Simulation summary

Sr4Mg3Al5 [P6_3/mmc, No. 194]; r2SCAN; K0 38 GPa